r2SCAN on HSE06 geometries predicts that Ga on Al's site next to interstitial H in θ-Al2O3 [C2/m] (charge 0, spin 1/2, on the Al site with 4 O at a mean 1.77 Å, about C1 symmetry, nucleus: Ga with 4 O at 1.83 to 1.89 Å and 1 H at 1.97 Å, part of the defect, 1.97 Å from the atom with the most spin) (remark: this charge is never the stable one) has a quadrupole coupling eQVzz/h of ⁶⁹Ga of 14.3 MHz and a net spin on the atom (in its Voronoi cell) of 0.028 electrons.
DD-PBE0 on HSE06 geometries gives Li on Ga's site next to S on N's site in wurtzite GaN [P63mc] (charge 0, spin 1/2, about Cs symmetry, nucleus: Ga with 4 N at 1.94 to 1.95 Å, 3.52 Å from the atom with the most spin) a quadrupole coupling eQVzz/h of ⁶⁹Ga of 1.91 MHz and a net spin on the atom (in its Voronoi cell) of -0.002 electrons.
HSE06 predicts that vanadium substituting for Ga in monoclinic InGaZnO4 [P2/m] (Ga and Zn ordered in rows, charge 0, spin 1, about Cs symmetry, nucleus: Ga with 5 O at 1.87 to 2.17 Å, 3.32 Å from the atom with the most spin, mean of 2 alike) has a quadrupole coupling eQVzz/h of ⁶⁹Ga of 10.3 MHz, a field-gradient asymmetry η of 0.18, a net spin on the atom (in its Voronoi cell) of 0.001 electrons and a net s spin on the atom (in its PAW sphere) of 0.001 electrons.
PBEsol on HSE06 geometries predicts that a pair made of Mg substituting for Ga and Be substituting for Ga (MgGa–BeGa) in beta-Ga2O3 [C2/m] (charge -1, spin 1/2, on the Ga site with 4 O at a mean 1.84 Å and the Ga site with 6 O at a mean 2.00 Å, about C1 symmetry, nucleus: Ga with 4 O at 1.83 to 1.86 Å, 3.36 Å from the atom with the most spin) has a quadrupole coupling eQVzz/h of ⁶⁹Ga of -17.0 MHz and a net spin on the atom (in its Voronoi cell) of -0.001 electrons.